{"formula": "2H-AlN", "case": "hafnium incorporated on the aluminum sublattice next to yttrium incorporated on the aluminum sublattice", "xc": "DFT (r2SCAN)", "charge-state transition level (0/+) referenced to the VBM [eV]": 3.95, "charge-state transition level (-/0) referenced to the VBM [eV]": 4.58}
{"formula": "InSe3", "sg": "P1", "case": "As on Se's site, site 1a at 0.98 0.73 0.35, in the growth that favours it most", "xc": "r2SCAN+rVV10 with HSE06 band edges", "remark": "further charges may be stable", "defect formation energy E^f for a mid-gap Fermi level [eV]": 0.25}
{"formula": "(11-212)-oriented SrNiSe2O8 surface", "sg": "R-3, #148", "case": "O (out of SrNiSe2O6) termination above O, SrNiSe2O5 (out of SrNiSe2O6) and O", "xc": "r2SCAN+U", "site-projected magnetic moment of the outermost Ni atoms [μ_B]": 1.68}
{"formula": "Zn2Sr2As3", "sg": "C2/m, #12", "xc": "DFT (r2SCAN)", "As–As nearest-neighbor distance [Å]": 2.50, "minimum zinc–arsenic bond distance d_min [Å]": 2.53, "minimum strontium–arsenic bond distance d_min [Å]": 3.09}
{"formula": "alpha-Bi2O5Se", "sg": "Aem2, #39", "case": "erbium incorporated on the bismuth sublattice, site 8d at 0.11 0.09 0.47, in the growth that favours it most", "xc": "r2SCAN+rVV10 with HSE06 band edges", "formation energy E_f of the defect with charge +3 for a Fermi level at the top of the valence band [eV]": -1.84, "formation energy E_f of the defect with charge 0 for a Fermi level at the top of the valence band [eV]": -0.01}
{"formula": "NbBaSbO6", "sg": "P-31c, #163", "case": "potassium incorporated on the barium sublattice, in the growth that favours it most", "xc": "r2SCAN with HSE06 band edges", "defect formation energy E^f for a mid-gap Fermi level [eV]": 0.98}
{"formula": "vysotskite (PdS)", "sg": "P42/m", "case": "interstitial Pd", "xc": "r2SCAN with HSE06 band edges", "remark": "further charges may be stable", "0–0 transition energy for electron capture starting from charge state +3 [eV]": 0.55, "structural relaxation energy after a defect of charge +3 captures an electron [eV]": 0.26, "emission peak energy for radiative electron capture in charge state +3 [eV]": 0.29, "luminescence band width at 300 K for capture of an electron by the defect with charge +3 [eV]": 0.28}
{"formula": "Ga4CdAs4Se", "sg": "R3m, #160", "case": "gallium monovacancy, site 3a at 0 0 0.2", "xc": "r2SCAN with HSE06 band edges", "remark": "further charges may be stable", "charge-state transition level (2-/+) referenced to the VBM [eV]": 0.39, "charge-state transition level (2-/+) under the CBM [eV]": 0.72, "charge-state transition level (3-/2-) referenced to the VBM [eV]": 0.75, "charge-state transition level (3-/2-) under the CBM [eV]": 0.36}
{"formula": "(101)-oriented GaRh2BaGe surface", "sg": "I4mm, #107", "case": "a half-occupied layer of Ba termination above Rh and Ga", "xc": "DFT (r2SCAN)", "work function [eV]": 2.49}
{"formula": "wurtsalt ZrZnN2", "case": "zinc monovacancy, in equilibrium with the phases into which the crystal would decompose", "xc": "r2SCAN with HSE06 band edges", "defect formation energy E^f for a mid-gap Fermi level [eV]": 1.73}
{"formula": "CrTeSe", "sg": "C2/m", "xc": "r2SCAN+rVV10", "calculated band gap in the presence of spin-orbit coupling [eV]": 0.00}
{"formula": "(112)-oriented In4Sr surface", "sg": "I4/mmm, #139", "case": "In termination above SrIn2", "xc": "DFT (r2SCAN)", "displacement of surface indium atoms away from the middle of the slab [Å]": -0.20}